Computed values

H interstitial in the interfacial region of Al2O3 on As-terminated (001) GaAs (3.5 Å into the amorphous Al2O3 from interface 2, the lower As-terminated (001) face of GaAs against Al2O3, bonded to 1 O at charge +1, bonded to 1 Al at charge -1) was studied in TASK (remark: one site in one model; shallow levels aren't counted; its depth differs with its charge), where its stable charge state across the GaAs band gap equals -1 e. Within PBEsol ΔSCF on r2SCAN+rVV10 geometries, a Ta atom (in C8H24N4Ta; bonded to 4 N, and to N of the surface) of reacted Ta(NMe2)5 (split into C8H24N4Ta (on Al and N) and C2H6N (on Al)) on pristine AlN (10-10) facet (adsorption density 0.59 nm⁻²) (remark: its lab check passed, but had no case like this; its calibration, in a metal, may not carry over; other products may be lower; less sure, as electrons probably drifted into a level that the hole pulls down; less sure for a transition metal in a compound) is found to have a BE(Ta 4f7/2) relative to E_vac of the surface prior to adsorption (single-line experimental calibration) of 30.48 eV.